Computed values

Compound; Functional; Remark; Electron barrier height [eV]; Hole barrier height [eV]
LaPt2(100)/calcium zirconate (010) interface, fit 2; r2SCAN+rVV10 with HSE06 band edges; this method failed a lab check: a barrier's change between two metals on one substrate; 1.12; 4.51
platinum(100)/Ga3PO7(11-20) interface; r2SCAN+rVV10 with HSE06 band edges; this method failed a lab check: a barrier's change between two metals on one substrate; 2.17; 3.30